SO$_{2}$ adsorbed on the amorphous HfO$_{2}$ surface carrying 6.7 OH per square nanometre, coverage 0.84 per nm², intact | r2SCAN+rVV10 (remark: distant slab atoms move, so it may depend on the cell's size; one small patch, and a learned potential made the glass) | shortest bond from adsorbate O to surface Hf 2.20 Å | shortest bond from adsorbate S to surface O 1.68 Å | shortest hydrogen bond (O-H···O, from the surface's H to the acceptor) 1.76 Å | largest change in S-O bond length on adsorption 0.095 Å